crystal	space group	system	method	result
Al2TaNbO8	No. 8	-1.5% (001) biaxial strain	DFT (PBE)	a 12.07 Å; lattice parameter b 3.744 Å; c-axis lattice parameter 6.579 Å; mass per unit volume 5.337 g cm⁻³; nearest-neighbor distance averaged over all atoms 1.860 Å; shortest Al–neighbor distance in the first coordination shell 1.823 Å
SnSi2Ge3	No. 8	ordered variant in Cm	DFT (PBE)	energy per atom referenced to the Imm2 atomic arrangement 14.41 meV per atom
Hf2GeSiO8	I-4	-	MACE-MPA-0 (machine-learned potential)	atomic volume 10.3 Å³ per atom
Fe3AuSi6	No. 166	-	DFT (PBE)	maximum atom-resolved spin moment 0.000 μ_B